r2SCAN+D3(BJ) predicts that CH₂ClI in Pna2₁, #33 (-0.5% biaxial strain in the (001) plane) has a longest center-to-vertex distance in the Cl coordination polyhedron of 1.770 Å.